Calculated properties

We ran PBEsol+D3(BJ)-ATM on a (11-20)-oriented trigonal UCu₂P₂ surface (#164) (film 5.8 angstroms in thickness) and found that its net magnetic moment is 0.40 μB/atom.
When a (0001)-oriented hexagonal Ba₃MnN₃ surface (#176) (film 13.6 angstroms in thickness) is calculated with r2SCAN+rVV10, the net magnetic moment is 0.17 μB/atom.
We ran HSE06 on a (100)-oriented tetragonal CoCu₈ surface (#139) (film 11.3 angstroms in thickness) and found that its net magnetic moment is 0.20 μB/atom.
When a (100) film of V2MnPd8 (about 13 Å thick (on the ordered crystal's own axes), with Au for the outermost Pd) is calculated with PBEsol (remark: doubtful), the net magnetic moment is 0.48 μB/atom.